First-principles data

* In4Al2NAs5 [#6]: MACE-MPA-0 (machine-learned potential) volume 25 Å³ per atom
* K5AuI4 [C2/m]: PET-OMAD-S (machine-learned potential) volume 42 Å³ per atom
* intermetallic NbSn [#198]: HISS volume 20 Å³ per atom
* WC-type ZrSe: r2SCAN volume 20 Å³ per atom
* In3Al2SbTe6 [C2/m]: HSE12s volume 30 Å³ per atom
* Pb2CGe [#156]: HSEsol+SOC volume 24 Å³ per atom
* GeSi2 [I41/amd], -2% uniaxial strain along [100]: r2SCAN volume 21 Å³ per atom
* BeCN2 [#122]: r2SCAN volume 9 Å³ per atom